First-principles data

compound  space group  functional  formation enthalpy [eV atom⁻¹]
TiNb2Rh  P4mm  r2SCAN  -0.34
Hf₃Pd₃Sb₄  I4̄3d, No. 220  r2SCAN  -0.63